Calculated properties

* ordered BaTe0.25Se0.75 (space group Im-3m): DFT (r2SCAN) (remark: doubtful: the cell and its end members may not have kept one structure) ΔE_mix vs. Pm-3m BaTe and Pm-3m BaSe 28.65 meV per atom